DFT results

1. CdMg2O3 (No. 187): AM05 (remark: doubtful: it includes the strain energy of another functional's geometry) ΔEf -1.95 eV/atom
2. BaHIO (No. 186): DFT-PBEsol ΔEf -1.97 eV/atom
3. Ga2InN3 (No. 44): DFT-PBEsol ΔEf -0.36 eV/atom
4. Nb4GaSiN2 (P-6m2): DFT-r2SCAN ΔEf -0.77 eV/atom
5. Ba2Ir2Zn (R-3m): DFT-r2SCAN ΔEf -0.29 eV/atom
6. Sr2PdAl (R3m): PET-OMat-S (machine-learned potential) ΔEf -0.49 eV/atom
7. Mo2P3 (No. 187): rev-vdW-DF2 ΔEf -0.58 eV/atom
8. FrRbSe4 (C2/m): AM05+SOC (remark: doubtful: it includes the strain energy of another functional's geometry) ΔEf -0.58 eV/atom
9. PSSc (No. 129): RPA@r²SCAN ΔEf -1.58 eV/atom
10. C4Nb3Ta (No. 221): DFT-PBEsol ΔEf -0.64 eV/atom
11. BaCaN4 (No. 5): WC (remark: doubtful: it includes the strain energy of another functional's geometry) ΔEf -0.62 eV/atom
12. Pb4SnTe5 (No. 12): DFT-PBEsol ΔEf -0.36 eV/atom
13. MoW3 (No. 223): revTPSS ΔEf 0.12 eV/atom
14. CuHfPd2 (No. 123): DFT-r2SCAN ΔEf -0.50 eV/atom
15. IrPtSi (No. 129): vdW-DF-cx (remark: doubtful: it includes the strain energy of another functional's geometry) ΔEf -0.45 eV/atom
16. Cl4FLi5 (No. 166): PET-MAD-S 1.6 (machine-learned potential) ΔEf -2.23 eV/atom
17. PoAlGaO4 (I-4m2): r²SCAN+D4 ΔEf -1.90 eV/atom
18. AgBiSr (No. 187): rMS-RPBEl (remark: doubtful: it includes the strain energy of another functional's geometry) ΔEf -0.60 eV/atom
19. Sc2S3 (P21/m): DFT (LDA) (remark: doubtful: it includes the strain energy of another functional's geometry) ΔEf -2.02 eV/atom [observed: Sc2S3 (Fddd): formation enthalpy = -1171.5 kJ/mol, or -2.4284 eV/atom (298 K)]
20. CuNPdSr2 (No. 123): DFT (LDA) ΔEf -0.56 eV/atom
21. TaHfMo4 (P-3m1): GAM ΔEf -0.01 eV/atom
22. Al3As2Sb (No. 119): DFT (LDA) ΔEf -0.34 eV/atom
23. AgCuN2O2Pb2 (No. 6): DFT-PBEsol ΔEf 0.18 eV/atom
24. CuLa2Zn (No. 25): DFT-HSE06 (remark: doubtful: it includes the strain energy of another functional's geometry) ΔEf -0.19 eV/atom